* Bi₀.₂As₁.₈Te₃ (R3̄m), random solid solution: r2SCAN+rVV10 heat of formation -0.01 eV atom⁻¹
* Zr₅Ge₂.₂₅Ga₀.₇₅ (P6₃/mcm), random solid solution: r2SCAN meta-GGA heat of formation -0.81 eV atom⁻¹
* Cd₀.₅Mg₀.₅Se (P6₃mc), random solid solution: r2SCAN+rVV10 heat of formation -1.09 eV atom⁻¹
* luzonite-type In₀.₇₅Ga₀.₂₅As (P4̄3m): r2SCAN+rVV10 heat of formation -0.37 eV atom⁻¹